Simulation summary

crystal & symmetry & system & theory & remark & result \\
\hline
monoclinic zirconia & - & O vacancy defect paired with Sr substituting for Zr, charge -1, spin 1/2, on the O site with 3 Zr at a mean 2.09 Å, about C1 symmetry, nucleus: Sr with 6 O at 2.29 to 2.53 Å, part of the defect, 3.78 Å from the atom with the most spin & HSE & - & quadrupole coupling eQVzz/h of ⁸⁷Sr 94.6 MHz; field-gradient asymmetry η 0.83; net spin on the atom (in its Voronoi cell) 0.149 electrons; net s spin on the atom (in its PAW sphere) 0.030 electrons; net p spin on the atom (in its PAW sphere) 0.010 electrons; net d spin on the atom (in its PAW sphere) 0.034 electrons \\
ferroelectric orthorhombic hafnium oxide & - & O vacancy defect paired with Sr substituting for Hf, charge +1, spin 1/2, on the O site with 3 Hf at a mean 2.10 Å, about C1 symmetry, nucleus: Sr with 7 O at 2.30 to 2.72 Å, part of the defect, 2.67 Å from the atom with the most spin & r²SCAN on HSE06 geometries & this charge is never the stable one; the electron may be partly the host's own & quadrupole coupling eQVzz/h of ⁸⁷Sr -124 MHz; net spin on the atom (in its Voronoi cell) 0.007 electrons \\
tetragonal SrTiO3 & I4/mcm & Mg on Ti's site next to a vacancy of O, charge +1, spin 1/2, on the O site with 4 Sr and 2 Ti at a mean 2.49 Å, about C1 symmetry, nucleus: Sr with 12 O at 2.63 to 2.93 Å, 2.89 Å from the atom with the most spin & PBEsol on HSE06 geometries & this charge is never the stable one; some of the distortion may be the host's own; the sign means little, as η is near 1 & quadrupole coupling eQVzz/h of ⁸⁷Sr 18.2 MHz \\